{"formula": "a shorted capacitor of wurtzite AlN (0001) between NiAl(110) electrodes", "case": "8 cation planes thick, CsCl-type NiAl strained to fit the film, abrupt single-domain model, polarized from bottom to top, with one N moved from the film's outermost layer into the electrode at the top interface, one per 42 Å², neutral cell", "xc": "RPBE on r2SCAN+rVV10 geometries", "remark": "not checked against measurements; the electrode is strained by up to 6.0%; includes a slide or shear of the stack; includes the electrode's rearranging", "energy to move that N into the electrode [eV]": 4.06}